Calculated properties

- Cr4TcMn5H10 [P4/m]: r²SCAN magnetic moment per atom 0.0 μ_B/atom